optB88-vdW//rev-vdW-DF2 gives the dissociation of adsorbed CF3CHO into adsorbed CF3CO and H on Ru(0001) (remark: the same calculation in rev-vdW-DF2 missed its lab check) an activation barrier relative to the adsorbed reactant of 0.32 eV and a transition-state energy referenced to the vapour-phase reactant of -1.30 eV.